Sr5Se4Te (I4/m), (001) surface, 12.6 Å film by PBEsol => ionization potential 4.56 eV
(010)-oriented LaY2ScO6 surface (Cm), 5.6-Å-thick slab by HSE06 => ionization potential 4.97 eV